Within r2SCAN+rVV10, orthorhombic tin selenide (Pnma) (-0.75% [001] uniaxial strain) is found to have an electron effective mass of 0.21 m0.
HgZn2Te3 (Imm2) was studied in SG4, where its electron effective mass equals 0.04 m0.
Within MVS, cubic Ba2BiTaO6 (at p = 10 GPa) (remark: doubtful) is found to have an electron effective mass of 1.04 m0.
C8H10P2 (P21/c) (at 4 GPa) was studied in r2SCAN+D3(BJ)-ATM (remark: doubtful), where its electron effective mass equals 1.64 m0.
Within r2SCAN+D3(BJ)-ATM, C9H9NO2 (P-1) (+2.4% biaxial strain in the (001) plane, other dimensions held) (remark: doubtful) is found to have an electron effective mass of 1.63 m0.
Ag2VPO6 (C2/m) ((100) plane strained biaxially by -1%) was studied in GGA-PBEsol (remark: doubtful), where its electron effective mass equals 3.06 m0.
Within TASK, CAuClSe (Cmcm) ((010) in-plane biaxial strain of -1.5%, no out-of-plane cell relaxation) is found to have an electron effective mass of 0.97 m0.
C6H6IN (P2_1/m) was studied in rVV10 (remark: doubtful), where its electron effective mass equals 4.33 m0.
HP-clinoenstatite magnesium metasilicate ((100) plane strained biaxially by +2%) was studied in r²SCAN, where its electron effective mass equals 0.42 m0.
Within SCAN, RaMnTeO6 (P312) (at p = 6 GPa) is found to have an electron effective mass of 0.98 m0.
Within r²SCAN, scheelite-type lead tungstate (I4_1/a) (-0.5% [001] uniaxial strain) is found to have an electron effective mass of 1.01 m0.
Within r²SCAN, O3-lithium chromium oxide (-1.6% [0001] uniaxial strain) (remark: not the ground state) is found to have an electron effective mass of 1.17 m0.